Within LAK on r2SCAN geometries, an In atom (bonded to 5 O and 1 H; to 5 O without the defect; 2.12 Å from the defect) at interstitial H (charge -1; as H on metal; nearest metals In at 1.8 Å, In at 2.1 Å, In at 3.1 Å, Ga at 3.3 Å and Ga at 3.3 Å) in amorphous In-Ga mixed oxide with a molar In-to-Ga ratio of 1:1 (remark: such values missed their lab check, which had only other elements; a learned potential made the glass; usually not the lowest form at this charge; includes a lasting rearrangement of the glass) is found to have a quadrupole coupling constant C_Q of ¹¹⁵In of -244 MHz. Within r²SCAN, an Pt atom dissolved interstitially in amorphous Ta40W35Si25 (inserted into the largest voids, then relaxed, average over sites) (remark: a learned potential made the glass) is found to have a Bader charge of Pt at its equilibrium site of -1.77 e, a volume enclosed by the zero-flux surfaces around Pt at its equilibrium site of 20.6 Å^3, a local magnetic moment of Pt in the relaxed position of 0 μB and a nearest-neighbour distance from Pt at its equilibrium position of 2.38 Å. an oxygen vacancy with H added, close to the interface between Al2O3 and 4H-SiC(0001) (0.8 Å from interface 1 on the amorphous Al2O3 side, Si-face (0001) 4H-SiC/Al2O3 interface) was studied in HSE (remark: one site in one model; not checked against measurements), where its binding energy Eb referenced to an isolated H atom, positive for a bound state, with the defect charge unchanged at +1 equals 3.84 eV. Within DD-r2SCAN + one-dimensional multiphonon theory with HSE06 coupling, vanadium replacing Zn in B4 zinc oxide (spin magnetic moments of 1 and 2 μB in charge states +2 and +1, respectively) (remark: from an extrapolated curve; other routes probably dominate; such values missed their lab check badly, and real capture can be far faster) is found to have a direct non-radiative multiphonon capture cross-section for electrons at 300 K, defect initially in charge state +2 of 1e-16 cm². Within r2SCAN+rVV10, a top Zr atom (originally bonded to 6 F) carrying 3 Me2amd (the surface has 3 F fewer; Me2amd = N,N'-dimethylacetamidinate) on β-ZrF4(-111) (1.80 nm² cell) is found to have a Zr Bader charge of 2.66 e, a net Bader charge of all ligands of -1.49 e, an outward relaxation of the Zr atom of 1.42 Å, a shortest bond length between the Zr atom and the surface of 2.15 Å and a number of bonds anchoring the zirconium atom to the surface that remain of 3. Within HSE06-D3(BJ)//r2SCAN+rVV10 with a ωB97M-V cluster correction, the etch step (*O)(*Si)(*SiCl)SiCl + Cl(g) → (*O)(*SiCl)SiCl2 + *Si• (Cl• breaking the Si-Si back bond; O inserted in one of its back bonds) on (2×1)-reconstructed Si(100) carrying one Cl on every dimer atom (surface area of 1.18 nm² per cell) (remark: not checked against measurements; without the halogen atom's spin-orbit coupling) is found to have a reactant adsorption energy before reaction (negative means binding) of -0.15 eV and a reaction energy from the separated reactants to the product of -2.04 eV. Within rev-vdW-DF2, the band of the Si-O stretch of OH bonded to Si (one mode per cell) at the reacting site after the step Hf-O-H* + Ti(OMe)4 → Hf-O-Ti(OMe)3* + MeOH (earlier: HfCl4 binds at O-H and loses Cl as HCl, then H2O replaces the grafted group's Cl with OH, releasing HCl (three times)) on α-cristobalite SiO2(101) with a single-silanol density of 4.9 nm⁻² (in-plane cell area of 1.6 nm²) (remark: such values missed their lab check in r2SCAN+rVV10; the product may have lower forms) is found to have a harmonic vibrational wavenumber ν̃ of 919 cm⁻¹. A surface Ir atom (bonded to 9 Ir, and to C of the adsorbate; 0.1 Å above the adsorbate-free surface's top heavy atom) beside the adsorbed product of the step NMe2* → MeN=CH2* + H* (earlier: NMe2 is adsorbed alone) on Ir(111) (clean surface) (surface coverage 0.98 nm⁻²) was studied in PBEsol ΔSCF on r2SCAN+rVV10 geometries (remark: its lab check passed, but had no case like this; the product may have lower forms), where its Ir 4f7/2 core-level binding energy (CLBE, Fermi-level reference, aligned to one measured peak) equals 60.52 eV and its Ir 4f7/2 binding energy shift relative to the substrate peak equals -0.28 eV. Within GGA-PBEsol, polar orthorhombic Hf0.5Zr0.5O2 (space group Pca2_1) with 6.25% of the cations replaced by Y and 6.25% by P (mechanically free, single Hf14Zr14Y2P2O64 SQS, monodomain, long axis as 1, polarization as 3, sign of P taken from the fluorite reference) (remark: not checked against measurements; functionals disagree widely) is found to have a piezoelectric charge coefficient (d33) of 0.5 pm/V and a substrate-clamped piezoelectric response d33,f along c of -1.93 pm/V. Within TASK on r2SCAN geometries, hexagonal GaN (P63mc) with P substituting for 2.78% of the N atoms (1.2×10²¹ cm⁻³) (periodic charge-neutral doping, pristine r2SCAN lattice constants, SOC not included) (remark: the same calculation in HSE06 missed its lab check) is found to have a calculated Eg(doped) − Eg(undoped), taken between host-like band edges of -0.256 eV. The band of the bend of NH bonded to two Si (the lower in wavenumber of 2 such; one mode per cell) at the reacting site after the step N-H* + N-Hf(NH2)3* → (N)2Hf(NH2)2* + NH3 (earlier: HfCl4 binds at N-H and loses Cl as HCl, then NH3 replaces the grafted group's Cl with NH2, releasing HCl (three times)) on β-Si3N4(0001) with 6.0 NH2 and 6.0 NH per nm² (1.5 nm² cell) was studied in r2SCAN+rVV10 (remark: the product may have lower forms; less sure, as it couples to atoms that were held), where its share of the assigned vibration in the band equals 53 %. Within r2SCAN ΔSCF on r2SCAN+rVV10 geometries, a Cl atom (bonded to Si; Cl-Si 2.16 Å) of intact adsorbed Si2Cl6 on pristine (001) facet of m-HfO2 (surface coverage 0.95 nm⁻²) (remark: not checked against measurements; the surface is metastable, as it has a lower form; at best metastable, as a reacted form is lower) is found to have a Cl 2p3/2 binding energy minus that of Cl bonded to Si in gaseous Si2Cl6 of -2.99 eV, a ΔBE_initial(Cl 2p3/2) vs. Cl bonded to Si in Si2Cl6(g) of -1.79 eV and an electronic relaxation part of the chlorine 2p3/2 XPS shift, referenced to Cl attached to Si in Si2Cl6 vapour of -1.20 eV. Within binary-encounter-Bethe (BEB) theory on G0W0 levels//ωB97X-D3(BJ), gaseous TeH(NiPr2) (name: (diisopropylamido)hydridotellurium) (remark: not checked against measurements) is found to have an electron-impact total ionization cross section (TICS) at 70 eV of 26.3 Å², an electron-impact total ionization cross section (TICS) at 100 eV of 25.1 Å², an electron-impact total ionization cross section (TICS) at 200 eV of 19.3 Å², an electron-impact total ionization cross section (TICS) at 500 eV of 11.1 Å² and an electron-impact total ionization cross section (TICS) at 1000 eV of 6.65 Å². Y_La–V_O in A-type lanthanum oxide (charge -2, on the O site with 6 La at 2.73 Å, atom: O with 1 Y at 2.35 Å and 3 La at 2.36 to 2.50 Å, 2.3 Å from the defect) was studied in PBEsol ΔSCF on r2SCAN geometries (remark: such values missed their lab check; less sure, as charge may have moved towards the hole), where its O 1s BE shift referenced to the same crystallographic site in the pristine host equals -0.35 eV and its O 1s core-level shift with respect to the site-averaged pristine bulk value equals -0.22 eV. the gas-phase oxidative addition Ru(C2H5)Cp(CO) + HF → RuH(C2H5)CpF(CO) was studied in PBE0-D3(BJ)//ωB97X-D3(BJ) (remark: the same calculation in ωB97M-V missed its lab check on activation energies; part of the path wasn't followed, so the barrier may be higher), where its activation enthalpy ΔH‡ at 298 K for the singlet pathway from isolated reactants equals 84.4 kJ mol⁻¹. a single W atom adsorbed on a pseudomorphic Cu bilayer on Ru(0001) was studied in GGA-PBEsol (remark: the same calculation in r2SCAN+rVV10 missed its lab check on metal adatoms; the adatom is metastable, as it's lower once it enters or rearranges the surface; it's partly embedded in the top layer; functionals disagree on its spin; the added element's arrangement is assumed), where its E_ads (vs. isolated atom, negative = bound) equals -4.284 eV. the reaction SiH3N(CH3)2* → SiH2N(CH3)2* + H* on Si-terminated tetragonal MoSi2(112) precovered with 2.4 (CH3)3CN per nm² (1.65 nm² cell) was studied in rev-vdW-DF2 (remark: this method missed its lab check on clean surfaces' barriers), where its energy barrier for the surface reaction from the adsorbed initial state equals 1.21 eV and its transition-state energy referenced to the vapor-phase reactant equals 0.83 eV. The point defect Rh_Cd in zinc blende cadmium telluride was studied in r2SCAN+rVV10 (remark: this charge state isn't settled), where its Bader charge of the Rh atom in charge state +1 equals 0.06 e. The point defect B_Si in tetragonal hafnium silicate (HfSiO4) (space group I41/amd, #141) (spin magnetic moments of 1 and 0 μB in charge states 0 and -1, respectively) was studied in r²SCAN (remark: such values missed their lab check), where its effective vibrational energy ħΩ of the charge 0 state along the 0/-1 configuration coordinate equals 26 meV, its reorganisation energy λ for q = -1, starting at the q = 0 equilibrium geometry equals 0.75 eV, its Huang–Rhys factor S for relaxation in charge state -1 from the geometry of charge state 0 equals 18, its effective vibrational energy ħΩ of the charge -1 state along the 0/-1 configuration coordinate equals 30 meV and its PL FWHM (0 K, electron capture, initial charge 0) equals 0.49 eV. the CH3NH* → CH2NH* + H* step on Al-terminated D0₂₃-ZrAl3(110) was studied in rev-vdW-DF2, where its length of the breaking C-H bond in the transition state equals 1.66 Å, its magnitude of the imaginary frequency at the transition state in the rigid-slab approximation equals 653 cm⁻¹, its transition-state net Bader charge of the adsorbate equals -1.81 e and its E_ZPE(TS) − E_ZPE(IS) equals -0.21 eV. The point defect N_O in monoclinic zirconia (space group P21/c, #14) (three-coordinate oxygen site, charge state -1, defect density 1 × 10^20 cm^-3, without electron-phonon scattering) was studied in HSE06 (partly with r2SCAN force constants) + T-matrix and Boltzmann transport (remark: the same calculation in r2SCAN missed its lab check on dopants that give free carriers; the defect's scattering is probably a little low; the host's anharmonic force constants fit less well than usual), where its mean phonon-defect scattering rate τ⁻¹ at 1.5 THz from the force-constant perturbation VK alone equals 0.13 ns⁻¹ and its mean phonon-defect scattering rate τ⁻¹ at 2 THz from the force-constant perturbation VK alone equals 0.42 ns⁻¹. Mn migration by the vacancy mechanism in Nb2N (space group P-31m) (on Nb's site, paired with a vacancy of Nb, rich limits set by the pure elements or spontaneous vacancies, ignoring other compounds) was studied in r²SCAN (remark: this method missed its lab check; diffusion in real samples may be far faster), where its Q with thermal equilibrium vacancies (Nb-rich limit) equals 5.77 eV and its Q with thermal equilibrium vacancies (N-rich limit) equals 4.19 eV. Within HSE06-D3(BJ)//r2SCAN+rVV10, the reaction SiH2I2(g) → SiH2I* + I* (dissociative adsorption; SiH2I goes to the Ge rest atom and I to the Ge adatom) at an adatom and the nearest rest atom (bare Ge and bare Ge) on clean Ge(111)-2×2 adatom surface (A = 1.66 nm² per surface cell) (remark: not checked against measurements) is found to have a reactant adsorption energy (negative if bound) of -0.82 eV and a reaction energy relative to the separated reactants of -1.97 eV. Within r²SCAN, dissolved Y in Mo3Si (space group Pm-3n) (rich limits set by the pure elements or spontaneous vacancies, ignoring other compounds) (remark: this method missed its lab check) is found to have an equilibrium Ea for Mo-vacancy-assisted diffusion from the ground-state site, Mo-rich of 4.97 eV and an equilibrium activation energy for diffusion by the Mo vacancy mechanism, relative to its most stable site (Si-rich limit) of 4.52 eV. the bond scission of adsorbed CH3N(CH2)CH2 that gives CH3N(CH)CH2* and H* on platinum (111) was studied in harmonic transition-state theory on r2SCAN+rVV10//rev-vdW-DF2 (remark: the same calculation in rev-vdW-DF2 missed its lab check on barriers), where its log10 of the forward rate constant in s⁻¹ at 200 °C equals 6.2, its log10 of the forward rate constant in s⁻¹ at 300 °C equals 7.6, its log10 of the forward rate constant in s⁻¹ at 400 °C equals 8.7 and its log10 of the reverse rate coefficient in s⁻¹ per surface site at 300 °C, for unit coverages of the reacting species equals 4.2. As on N's site next to Li on Ga's site in wurtzite GaN (space group P63mc) (in its lowest form at each charge) was studied in HSEsol (remark: not checked against measurements), where its (-/2-) level relative to the valence band maximum equals 2.19 eV, its ∂(ε(-1/-2) − E_VBM)/∂P equals 14 meV/GPa and its shift per unit pressure of the (-1/-2) trap depth measured from the conduction band edge, EC − ET equals 22 meV/GPa. Within GGA-PBEsol, perovskite BaTiO3 with 6 Sr for Ba and 6 Zr for Ti in 8 formula units (one quasi-random cell, stress-free, space group Cc, pseudocubic axes a ≤ b ≤ c) (remark: not checked against measurements) is found to have a unit-cell edge length a of 4.061 Å, a cell length b of 4.061 Å, a unit cell parameter c of 4.083 Å and a V per formula unit of 67.33 Å^3. Within HSE, vanadium replacing Si in 4H-silicon carbide (4H polytype, charge -1, spin 1, on the quasi-cubic site of Si, about C3v symmetry, nucleus: C with 3 Si at 1.85 Å and 1 V at 2.06 Å, 2.06 Å from the atom with the most spin) is found to have an A_iso(¹³C) of -13.6 MHz, a dipolar part of the ¹³C hyperfine interaction, (A∥ − A_iso)/2 of 0.62 MHz, a spin density integrated over the atom's Voronoi cell of 0.002 electrons, a s-projected spin magnetization within the atom's PAW sphere of -0.004 electrons and a p-orbital spin population in the atom's PAW sphere of -0.018 electrons. Within transition-state theory with Eckart tunneling on ωB97M-V//ωB97X-D3(BJ), the gas-phase reaction Mo(N(CH3)2)4 + C6H5OH → Mo(OC6H5)(N(CH3)2)3 + HN(CH3)2 (second reactant: a molecular model of a phenolic hydroxyl; surface modeled: an oxidised carbon mask, or a resist) (remark: not checked against measurements; overstated, as the saddle lies below the reactants) is found to have a common logarithm of the limiting high-pressure reaction probability per collision at 100 °C of -4.5, a common logarithm of the limiting high-pressure reaction probability per collision at 200 °C of -4.9, a common logarithm of the limiting high-pressure reaction probability per collision at 300 °C of -5.2 and a common logarithm of the limiting high-pressure reaction probability per collision at 400 °C of -5.3. the reaction SiN(CH3)2* → N(CH3)2* + Si* on Co/Si-terminated CoSi2(110) was studied in optB88-vdW//rev-vdW-DF2 (remark: the same calculation in rev-vdW-DF2 missed its lab check), where its energy barrier for the surface reaction from the adsorbed initial state equals 0.94 eV. The etch step (*NH)2(*O)Si(OH) + HF(g) → (*NH)2SiF(OH) + *OH (HF breaking the Si-O back bond) on a-Si2N2O (1.7 NH2 nm⁻², 3.4 OH nm⁻², 3.4 NH nm⁻²) (at the Si atom initially bonded to two O (1.62, 1.66 Å) and two N (1.70, 1.73 Å), 1.66 Å bond cleaved, 1.18 nm² surface cell) was studied in r2SCAN+rVV10 (remark: one patch of a glass that a learned potential made; one site of one small amorphous model; the surface is metastable, as it has a lower form), where its calculated pre-reaction bandgap of the thin slab with surface states equals 4.44 eV and its calculated E_gap (thin slab, incl. surface states, TS) equals 4.45 eV. a substrate-free HfO2 film 6 cation layers thick, cut parallel to the (001) plane of the monoclinic P21/c crystal (2×1 in-plane supercell, bare slab, 1 Al replacing Hf plus 1 F replacing O in a 53 Å² cell, dopants one cation layer below the surface) was studied in one-shot HSE06 on r2SCAN+rVV10 orbitals and geometries (remark: not checked against measurements), where its Al solution energy with corundum Al2O3 and HF as sources and monoclinic HfO2 and H2O as sinks equals -0.006 eV per Al.